DFT results

MACE-MPA-0 (machine-learned potential) gives Cd₂SnSiAs₄ (I-42m) (remark: without LO-TO splitting) an ω_max(Γ) of 329 1/cm.

Stillinger-Weber (force field) predicts that HgZn₄Te₅ (R3m) (at 1 GPa) (remark: without LO-TO splitting) has an ω_max(Γ) of 280 1/cm.

r2SCAN+D3(BJ) gives CsMnAs (P4/nmm) (remark: not the ground state; doubtful: it relaxed to a cell whose proportions differ from the given one's by over 8%; without LO-TO splitting) an ω_max(Γ) of 218 1/cm.

optB88-vdW predicts that CsLi₅Bi₂ (P3m1) (remark: without LO-TO splitting) has an ω_max(Γ) of 424 1/cm.

r2SCAN predicts that InGa₃PSb₂As (Pmm2) (-3% uniaxial strain along [001]) (remark: without LO-TO splitting) has an ω_max(Γ) of 313 1/cm.

PBEsol gives TiRh5 (Cmmm) (-2% uniaxial strain along [001]) (remark: without LO-TO splitting) an ω_max(Γ) of 261 1/cm.

PET-MAD-S 1.6 (machine-learned potential) gives HfSi₃C₄ (P-4m2) (remark: without LO-TO splitting) an ω_max(Γ) of 883 1/cm.

B3LYP gives ZnTlAlSe₃Te (P1) (-1% biaxial strain in the (001) plane) (remark: without LO-TO splitting) an ω_max(Γ) of 342 1/cm.

SevenNet-0 (machine-learned potential) predicts that CuSc₂O (R3m) (+3% biaxial strain in the (0001) plane, other dimensions held) (remark: without LO-TO splitting) has an ω_max(Γ) of 318 1/cm.

HSE06 gives B19 TiAu martensite (+1.5% biaxial strain in the (001) plane, other dimensions held) (remark: without LO-TO splitting) an ω_max(Γ) of 213 1/cm.

r2SCAN predicts that Ga₂AlNP₂ (I-4m2) (remark: without LO-TO splitting) has an ω_max(Γ) of 528 1/cm.

HSE06 gives LuNi4Ge (F-43m) (remark: without LO-TO splitting) an ω_max(Γ) of 351 1/cm.

r2SCAN+D3(BJ)-ATM predicts that CsHSe (P2₁/m) (remark: without LO-TO splitting) has an ω_max(Γ) of 2372 1/cm.

HSE06 gives Au₂In (Fd-3m) (remark: without LO-TO splitting) an ω_max(Γ) of 204 1/cm.

PET-OMAD-S (machine-learned potential) predicts that Hg3SeTe2 (I-4m2) (-0.75% uniaxial strain along [100]) (remark: without LO-TO splitting) has an ω_max(Γ) of 148 1/cm.

r2SCAN+D3(BJ)-ATM gives Rb₂HOCl (P2₁/m) (remark: without LO-TO splitting) an ω_max(Γ) of 3774 1/cm.

r2SCAN predicts that Ga4As2BiP (I-4) (+1.6% biaxial strain in the (110) plane, other dimensions held) (remark: without LO-TO splitting) has an ω_max(Γ) of 317 1/cm.

HSE06 gives CdBeZn₂S₄ (P3m1) (remark: without LO-TO splitting) an ω_max(Γ) of 599 1/cm.

PBEsol predicts that YPdZnGa2 (I-4m2) (remark: without LO-TO splitting) has an ω_max(Γ) of 251 1/cm.

r2SCAN predicts that Cd6S3Se2Te (P31m) (remark: without LO-TO splitting) has an ω_max(Γ) of 261 1/cm.

MACE-MPA-0 (machine-learned potential) gives AuGaTe₂ (I-42d) (+3.6% uniaxial strain along [110]) (remark: without LO-TO splitting) an ω_max(Γ) of 176 1/cm.

r2SCAN gives Cs₂K₂Mg₄SbAs₃ (I4mm) (+1.5% biaxial strain in the (001) plane, other dimensions held) (remark: without LO-TO splitting) an ω_max(Γ) of 304 1/cm.

PET-OMAD-S (machine-learned potential) predicts that MgCd₂HgSSe₃ (Pm) (remark: without LO-TO splitting) has an ω_max(Γ) of 311 1/cm.

PBEsol gives In₃AlAs₂Sb₂ (P3m1) (at 2 GPa) (remark: without LO-TO splitting) an ω_max(Γ) of 338 1/cm.

r2SCAN predicts that TiGaSi (Cmcm) (remark: without LO-TO splitting) has an ω_max(Γ) of 402 1/cm.

r2SCAN predicts that AlSiO3 (P-31m) (remark: without LO-TO splitting) has an ω_max(Γ) of 936 1/cm.

PBEsol predicts that RuPtO₄ (Cmmm) (at 6 GPa) (remark: without LO-TO splitting) has an ω_max(Γ) of 757 1/cm.

SevenNet-l3i5 (machine-learned potential) predicts that In₂Al₂P₃Sb (Cm) (remark: without LO-TO splitting) has an ω_max(Γ) of 405 1/cm.

PET-OMat-S+D3(BJ) (machine-learned potential) predicts that Al₃PAs₂ (I-4m2) (-0.8% biaxial strain in the (110) plane) (remark: without LO-TO splitting) has an ω_max(Γ) of 435 1/cm.

r2SCAN predicts that Fe₂Co (Cmmm) (remark: without LO-TO splitting) has an ω_max(Γ) of 326 1/cm.

r2SCAN gives MgHfSiO5 (Cc) (at 8 GPa) (remark: without LO-TO splitting) an ω_max(Γ) of 1038 1/cm.

PET-MAD-S 1.6+D3(BJ) (machine-learned potential) gives CuGa2AsS2 (I-4m2) (+2% uniaxial strain along [100], other dimensions held) (remark: without LO-TO splitting) an ω_max(Γ) of 333 1/cm.